Simulation summary

At the PBE level, a sheet of Hf2S3Se (+3% uniaxial strain in its plane, at right angles to a shortest lattice vector, other dimensions held) shows an energy relative to the unstrained structure of 7.883 meV/atom and a uniaxial stress (tension positive) of 2.177 N/m.